With HSE06 hybrid DFT, we obtain for an Os-for-Ga substitution (Os_Ga) in wurtzite GaN (charge +2, spin 1/2, about Cs symmetry, nucleus: Ga with 4 N at 1.92 to 2.01 Å, 3.19 Å from the atom with the most spin) (remark: the isotropic part lacks core polarization) a ⁶⁹Ga isotropic hyperfine coupling of -7.69 MHz and a dipolar hyperfine coupling T(⁶⁹Ga) (A∥ = A_iso + 2T) of -0.42 MHz.